compound, case, functional, remark, "ICOHP_avg,before of retained Al–Al back bonds for surface Al that ends up bonded to 1 added N [eV]", final-state average ICOHP of the unbroken back bonds to Al of surface Al atoms having 1 added N neighbors [eV]
"aluminum (111) surface, bare before adsorption, with 3.6 × 10¹⁴ N atoms/cm² adsorbed", 0.83 nm² surface cell, r2SCAN+rVV10, "a rebuilt layer, which a real surface needn't reach; from a provisional projection", -1.97, -1.61